* orthorhombic Mo2CoB2 (#71): DFT-r2SCAN plasma frequency 4.14 eV, rms Fermi velocity 3.52 ×10⁵ m/s, resistivity times mean free path 10.7 ×10⁻¹⁶ Ω m², lowest plasma frequency 3.63 eV, highest plasma frequency 4.70 eV, resistivity times mean free path along best axis 8.83 ×10⁻¹⁶ Ω m²
* triclinic Ag3Br2Cl2 (#2): r²SCAN+rVV10 energy of formation -0.53 eV per atom